Calculated properties

1. gaseous YS, name: yttrium monosulfide: binary-encounter-Bethe (BEB) theory on G0W0 levels//ωB97X-D3(BJ) (remark: not checked against measurements) total electron impact ionisation cross-section at 50 eV 11.8 Å², total electron impact ionisation cross-section at 70 eV 11.3 Å², total electron impact ionisation cross-section at 100 eV 10.2 Å², total electron impact ionisation cross-section at 200 eV 7.32 Å², total electron impact ionisation cross-section at 500 eV 4.01 Å², total electron impact ionisation cross-section at 1000 eV 2.36 Å²